B2 N1 P1 (space group Cm), +0.75% uniaxial strain along [010] by LDA => energy relative to the unstrained cell 0.778 meV/atom, uniaxial stress, positive in tension 3.712 GPa